DFT results

Task: estimate the DFT-r2SCAN result for Ga replacing Si (Ga_{Si}) in beta-trisilicon tetranitride (neutral, 1 unpaired electron).
Answer: Ga displacement from the ideal lattice site 0.07 angstrom